compound, symmetry, case, functional, remark, result
ordered In0.5Ga0.5Bi, R-3m, -, WC, -, ΔEf 0.07 eV per atom
ordered Cd0.5Mg0.5Te, P3m1, "neutral Cd vacancy, supercell size: 36 atoms, reference: pure elements", PBE+D3(BJ), doubtful: it includes the strain energy of another functional's geometry, energy of formation 2.71 eV
LiRhAl2, Fm-3m, "(110) surface, 8.5 Å film", PBEsol, -, work function φ 3.86 eV
ordered Al0.5Ga0.5Cl3, C2, "2D form, 1 layer thick", PBE+D4, -, calculated band-gap energy 3.88 eV